When monoclinic Br4Cl2PtTl2 [C2/m] is calculated with r²SCAN+rVV10, the avg. Bader vol. (Tl) is 29.9 Å^3, the avg. Bader vol. (Pt) is 15.2 Å^3, the avg. Bader vol. (Br) is 30.8 Å^3 and the avg. Bader vol. (Cl) is 26.9 Å^3. When tetragonal As4CoCu3La2 [P-4m2] is calculated with r²SCAN, the 5d-projected electron count per La site in the occupied bands is 2.2, the 4f-projected electron count per La site in the occupied bands is 0.2, the occupied La 4f band center relative to the Fermi level is -1.91 eV, the 3d-projected electron count per Co site in the occupied bands is 7.9, the occupied Co 3d band center relative to the Fermi level is -2.07 eV and the 3d-projected electron count per Cu site in the occupied bands is 9.7. When CaUAs2 [R-3m] is calculated with r²SCAN+rVV10, the modulus of rigidity is 42.8 GPa, the elastic modulus (E) is 106 GPa, the negative ratio of transverse to axial strain is 0.24, the crystallographic density D_x is 6.87 g/cm³, the bulk modulus is 66.5 GPa and the universal elastic anisotropy index is 0.70. When monoclinic Ag2In4Sc3 [C2/m] is calculated with r²SCAN, the 5p-projected electron count per In site in the occupied bands is 2.5 and the occupied In 5p band center relative to the Fermi level is -2.84 eV.